{"formula": "zircon-type ZrSiO₄", "case": "Na_{Zr}", "xc": "DD-RSH-CAM", "distance from the Na atom to its nearest neighbour, O (charge +3) [Å]": 2.13, "displacement of the Na atom from the lattice site (charge +3) [Å]": 0.14, "distance from the Na atom to its nearest neighbour, O (charge +2) [Å]": 2.00, "displacement of the Na atom from the lattice site (charge +2) [Å]": 0.37, "distance from the Na atom to its nearest neighbour, O (charge +1) [Å]": 2.14, "displacement of the Na atom from the lattice site (charge +1) [Å]": 0.23}